Calculated properties

MnP-type NiGe, temperature: 1100 by PET-MAD => thermal expansion anisotropy (α_max − α_min along the cell axes) from 300 K to 1100 K in MD with a universal potential 17.1 10⁻⁶/K